Simulation summary

formula  space group  system  theory  theoretical band gap [eV]  experimental value
Pb2HfO4  I4/mmm  at 12 GPa  GW (G0W0 from PBEsol)  2.4  -
Al2Se3  Pna21  at 6 GPa  r²SCAN  1.3  Al2Se3 (α) at ambient pressure: band gap 3.1 eV
MgAl2Se4  Ama2  -  r2SCAN0  3.6  -
Sc2ZnSnN4  Pm  -  HSE06  2.0  -
LaKF4  P4/mmm  -  HSE06  8.9  -
Mo2Re2S5Te3  P3m1  -  HSE06+D3(BJ)  0.0  -
CS2 (carbon disulfide)  Cmce  at 2 GPa  r2SCAN+D4  2.7  -
Sr3Cu2Zn2As4  P-3m1  -1.2% biaxial strain in the (0001) plane  HSE06  0.5  -